At the DFT (PBEsol) level, Re3ZrS4Te4 (R3m, #160) shows a DOS within ~0.4 eV of E_F of 0.444 states/eV per atom.
At the TM level, intermetallic Nb4Mo8IrRh3 (Cm, #8) shows a DOS within ~0.4 eV of E_F of 1.088 states/eV per atom.
At the DFT-LDA level, tin titanium sulfide (SnTi3S8) (R-3m, #166) shows a DOS within ~0.4 eV of E_F of 0.212 states/eV per atom.
At the rVV10 level, NbPt3S3Se5 (P3m1) (+1.5% uniaxial strain along [0001]) shows a DOS within ~0.4 eV of E_F of 0.348 states/eV per atom, a strain energy per atom of 0.401 meV atom⁻¹ and a uniaxial stress (tension positive) of 0.411 GPa.
According to DFT (PBEsol), YWO4 (I41/a) (remark: doubtful: the average over energy may be far from the value at the Fermi level itself, and can even change the other way) has a DOS within ~0.4 eV of E_F of 0.596 states/eV per atom.
At the DFT (PBEsol) level, ordered Mg0.75Cd0.25IrRhAl (P-43m, #215) (remark: doubtful) shows a DOS within ~0.4 eV of E_F of 0.355 states/eV per atom.
At the DFT (PBEsol) level, intermetallic Pd3Au2Al (Cmmm, #65) (-3% (001) biaxial strain) shows a DOS within ~0.4 eV of E_F of 0.341 states/eV per atom, a strain energy per atom of 8.623 meV atom⁻¹ and a mean in-plane normal stress in the tension-positive convention of -3.280 GPa.
According to r2SCAN+D3(BJ), hafnium zirconium niobium sulfide (Hf2Zr2NbS10) (P3m1, #156) has a DOS within ~0.4 eV of E_F of 0.191 states/eV per atom.
At the r2SCAN+SOC level, Cu4PbSiS4Se2 (Cm, #8) (-2.4% (001) biaxial strain) shows a DOS within ~0.4 eV of E_F of 0.314 states/eV per atom.
At the DFT-LDA level, intermetallic Fe13CoIr2 (P4/mmm, #123) shows a DOS within ~0.4 eV of E_F of 0.935 states/eV per atom, a spin polarisation near the Fermi level of 4.87 % and a largest on-site spin moment of 2.493 Bohr magnetons.
According to rMS-RPBEl, La3Ni2S6 (I4/mmm) (-2.4% biaxial strain in the (001) plane) has a DOS within ~0.4 eV of E_F of 0.429 states/eV per atom.
At the rVV10 level, ordered MoTiS1.5Te2.5 (P3m1, #156) shows a DOS within ~0.4 eV of E_F of 0.496 states/eV per atom.